Calculated properties

When the reaction [C2H5O]* + Hf(NMe2)4 → NMe2* + [C2H5O]Hf(NMe2)3 (Hf(NMe2)4 = tetrakis(dimethylamido)hafnium) at a full inhibitor layer of ethanol (bound by EtOH + OH* → C2H5O* + H2O; 5.4 per nm²) on amorphous Al$_{2}$O$_{3}$ with 7.2 OH per 100 Å² of surface (10 Pa gas pressure, 1.11 nm² cell) is calculated with transition-state theory on ωB97M-V//r²SCAN+rVV10 (remark: not checked against measurements; from a constrained structure, not a true saddle; one patch of a glass that a learned potential made; the products lie above the transition state; the slab has a lower form; with estimated vibrations), the Arrhenius activation energy of the reaction from the adsorbed state (250 °C) is 1.01 eV, the log10 of the rate constant of the reaction from the adsorbed state in s⁻¹ (250 °C) is 0.2 and the log10 of the reaction probability per collision (250 °C) is -11.4.
When the reaction Ru(chd)(CO)3 → C9H7O3Ru* + H* (by C-H scission, on the surface's metal atoms; Ru(chd)(CO)3 = tricarbonyl(1,3-cyclohexadiene)ruthenium) on pristine TiN(100) (10 Pa gas pressure, 1.16 nm² cell) is calculated with transition-state theory on optB88-vdW//r²SCAN+rVV10 (remark: r2SCAN+rVV10 missed its lab check on sticking probabilities; a higher saddle may lie on the way), the Arrhenius activation energy of the reaction from the adsorbed state (250 °C) is 1.05 eV, the log10 of the rate constant of the reaction from the adsorbed state in s⁻¹ (250 °C) is 4.5, the log10 of the reverse rate constant in s⁻¹ (250 °C) is 4.4 and the log10 of the reaction probability per collision (250 °C) is -3.4.
When the reaction OH* + EtOH → OEt* + H2O (EtOH = ethanol) on amorphous SiO2 with 4.1 OH per nm² (1.45 nm² cell, gas at 10 Pa) is calculated with transition-state theory on HSE06-D3(BJ)//r²SCAN+rVV10 (remark: r2SCAN+rVV10 missed its lab check on sticking probabilities; a higher saddle may lie on the way; one patch of a glass that a learned potential made; the saddle covers only part of the step; the slab has a lower form), the Arrhenius activation energy of the reaction from the adsorbed state (250 °C) is 1.35 eV, the log10 of the rate constant of the reaction from the adsorbed state in s⁻¹ (250 °C) is -1.6, the log10 of the reverse rate constant in s⁻¹ (250 °C) is 4.5 and the log10 of the reaction probability per collision (250 °C) is -9.8.
When the reaction N-H* + MoO2Cl2 → N-MoO2Cl* + HCl at a full inhibitor layer of CF3COOH (bound by CF3COOH + NH2* → C2O2F3* + NH3; 3.4 per nm²), less one molecule per cell, on amorphous Si3N4 with 4.3 NH2 and 4.3 NH per nm² (1.16 nm² cell, gas at 10 Pa) is calculated with transition-state theory on r²SCAN+rVV10 (remark: not checked against measurements; its edge-sharing tetrahedra may be unusually reactive; one patch of a glass that a learned potential made; the slab has a lower form; with estimated vibrations), the Arrhenius activation energy of the reaction from the adsorbed state (400 °C) is 1.14 eV, the log10 of the prefactor of the reaction from the adsorbed state in s⁻¹ (400 °C) is 13.2, the log10 of the rate constant of the reaction from the adsorbed state in s⁻¹ (400 °C) is 4.7, the log10 of the reverse rate constant in s⁻¹ (400 °C) is 12.9 and the log10 of the reaction probability per collision (400 °C) is -5.9.
We ran transition-state theory on optB88-vdW//r²SCAN+rVV10 on the reaction [C4H10O3P]H* + Ru(EtCp)2 → [C4H10O3P]Ru(EtCp)* + EtCpH (Ru(EtCp)2 = bis(ethylcyclopentadienyl)ruthenium) at a full inhibitor layer of butylphosphonic acid (bound by BuPO3H2 → PC4H10O3* + ½ H2; 5.7 per nm²) on bare Ru(0001) (1.57 nm² cell, gas at 10 Pa) (remark: not checked against measurements; from a constrained structure, not a true saddle; the reference layer relaxed to a lower form; with estimated vibrations) and found that its Arrhenius activation energy of the reaction from the adsorbed state (250 °C) is 7.36 eV, its log10 of the rate constant of the reaction from the adsorbed state in s⁻¹ (250 °C) is -58.0 and its log10 of the reaction probability per collision (250 °C) is -67.7.
When the reaction C3H9OSi* + H2 → C3H10OSi + H* at a full inhibitor layer of (dimethylamino)trimethylsilane (bound by SiMe3(NMe2) + H* → SiC3H9* + C2H7N; 2.5 per nm²) on amorphous HfO2 with 6.7 OH per nm² (1.19 nm² cell, gas at 10 Pa) is calculated with transition-state theory on ωB97M-V//r²SCAN+rVV10 (remark: r2SCAN+rVV10 missed its lab check on layers' densities and losses; one patch of a glass that a learned potential made), the Arrhenius activation energy of the reaction from the adsorbed state (250 °C) is 1.74 eV, the log10 of the rate constant of the reaction from the adsorbed state in s⁻¹ (250 °C) is -6.5, the log10 of the reverse rate constant in s⁻¹ (250 °C) is 12.1 and the log10 of the reaction probability per collision (250 °C) is -19.3.
When the reaction NH2* + BuSH → SBu* + NH3 (BuSH = butanethiol) on Si(100)-2×1 fully covered by H–Si–Si–NH$_{2}$ dimers with the same orientation along the row (10 Pa gas pressure, 1.18 nm² cell) is calculated with transition-state theory on ωB97M-V//r²SCAN+rVV10 (remark: r2SCAN+rVV10 missed its lab check on sticking probabilities), the Arrhenius activation energy of the reaction from the adsorbed state (250 °C) is 0.66 eV, the log10 of the rate constant of the reaction from the adsorbed state in s⁻¹ (250 °C) is 3.8, the log10 of the reverse rate constant in s⁻¹ (250 °C) is 3.3 and the log10 of the reaction probability per collision (250 °C) is -8.2.
When the reaction O-H* + MoOF4 → O-MoOF3* + HF on hydroxylated monoclinic ZrO$_{2}$(-111) facet bearing 4.5 bridging OH groups per square nanometer (10 Pa gas pressure, 1.33 nm² cell) is calculated with transition-state theory on r²SCAN+rVV10 (remark: this method missed its lab check on sticking probabilities; a lower path may exist; includes a rearrangement of the surface), the Arrhenius activation energy of the reaction from the adsorbed state (250 °C) is 0.76 eV, the log10 of the prefactor of the reaction from the adsorbed state in s⁻¹ (250 °C) is 12.9 and the log10 of the rate constant of the reaction from the adsorbed state in s⁻¹ (250 °C) is 5.6.
We ran transition-state theory on optB88-vdW//r²SCAN+rVV10 on the reaction O-H* + MoO2Cl2 → O-MoO2Cl* + HCl at a full inhibitor layer of aniline (bound by aniline + OH* → C6H6N* + H2O; 2.7 per nm²) on Mo native oxide, modeled as a-MoO$_{3}$ with 4.1 OH/nm² (10 Pa gas pressure, 1.46 nm² cell) (remark: not checked against measurements; from a constrained structure, not a true saddle; one patch of a glass that a learned potential made; with estimated vibrations) and found that its Arrhenius activation energy of the reaction from the adsorbed state (400 °C) is 0.94 eV, its log10 of the rate constant of the reaction from the adsorbed state in s⁻¹ (400 °C) is 6.2, its log10 of the reverse rate constant in s⁻¹ (400 °C) is 8.0 and its log10 of the reaction probability per collision (400 °C) is -5.3.
We ran transition-state theory on rev-vdW-DF2//r²SCAN+rVV10 on the reaction [C5H7O2]* + HfI4 → I* + [C5H7O2]HfI3* at a full inhibitor layer of acetylacetone (enol) (bound by Hacac → C5H7O2* + ½ H2; 2.7 per nm²) on clean W(110) (10 Pa gas pressure, 1.48 nm² cell) (remark: not checked against measurements; with estimated vibrations) and found that its Arrhenius activation energy of the reaction from the adsorbed state (250 °C) is 1.55 eV, its log10 of the rate constant of the reaction from the adsorbed state in s⁻¹ (250 °C) is -2.8, its log10 of the reverse rate constant in s⁻¹ (250 °C) is 0.4 and its log10 of the forward rate per site in s⁻¹, ignoring the reverse reaction (250 °C) is -13.2.
When the reaction Mo(NtBu)2(NMe2)2 → C12H29MoN4* + H* (by C-H scission; Mo(NtBu)2(NMe2)2 = bis(tert-butylimido)bis(dimethylamido)molybdenum) on bare Cu(111) (1.48 nm² cell, gas at 10 Pa) is calculated with transition-state theory on rev-vdW-DF2//r²SCAN+rVV10 (remark: this method missed its lab check on sticking probabilities; with estimated vibrations), the Arrhenius activation energy of the reaction from the adsorbed state (250 °C) is 0.99 eV, the log10 of the rate constant of the reaction from the adsorbed state in s⁻¹ (250 °C) is 4.3, the log10 of the reverse rate constant in s⁻¹ (250 °C) is 7.3 and the log10 of the reaction probability per collision (250 °C) is -7.0.
When the reaction MoO2Cl* + H2 → MoHO2* + HCl on amorphous WO3 with 4.1 OH per nm² (a model of tungsten's native oxide), carrying the product of O-H* + MoO2Cl2 → O-MoO2Cl* + HCl (10 Pa gas pressure, 1.46 nm² cell) is calculated with transition-state theory on r²SCAN+rVV10 (remark: not checked against measurements; a lower path may exist; one patch of a glass that a learned potential made; the precursor's own reaction is doubtful), the Arrhenius activation energy of the reaction from the adsorbed state (250 °C) is 1.30 eV, the log10 of the prefactor of the reaction from the adsorbed state in s⁻¹ (250 °C) is 9.4, the log10 of the rate constant of the reaction from the adsorbed state in s⁻¹ (250 °C) is -3.2, the log10 of the reverse rate constant in s⁻¹ (250 °C) is 9.7 and the log10 of the reaction probability per collision (250 °C) is -15.5.